First-principles data

ordered CdS0.5Se0.5 in #12 / revPBE+D3(BJ) / computed min. direct gap: 0.507 eV
ScYAl2O6 in #123 / PBEsol / computed min. direct gap: 2.495 eV